First-principles data

Q: What does optB88-vdW give for a (001) thin film of La2Rh2Zn (slab thickness of about 12 Å, surface indexed in the ordered cell)?
A: The density of states N(E) averaged over approximately EF ± 0.2 eV is 0.643 states/eV per atom.

Q: What does r²SCAN give for a (0001) slab of Pt8Ag (P-31m, No. 162) (20.4 Å thin film)?
A: The work function Φ is 5.69 eV.

Q: What does LAK give for Nb4C5 (I4/m)?
A: The density of states N(E) averaged over approximately EF ± 0.4 eV is 0.359 states/eV per atom.

Q: What does PBEsol give for YTa3N6 (P21/m, No. 11)?
A: The E_form is -1.29 eV atom⁻¹.

Q: What does HSE06 give for the (010) surface of Pd2B (Pnnm) (7.6 Å film) (remark: doubtful)?
A: The density of states N(E) averaged over approximately EF ± 0.2 eV is 0.222 states/eV per atom.

Task: estimate the PBEsol result for a (101) slab of TaIr4Al5 (P4/mmm, No. 123) (8.7 Å thin film).
Answer: density of states N(E) averaged over approximately EF ± 0.2 eV 0.422 states/eV per atom

Q: What does optPBE-vdW give for MgHgI2 (R-3m, No. 166) (remark: doubtful: it includes the strain energy of another functional's geometry)?
A: The E_form is -1.02 eV atom⁻¹.

Q: What does WC give for a (110) slab of Ru2RhPt (P4mm, No. 99) (5.7 Å thin film)?
A: The work function Φ is 5.00 eV.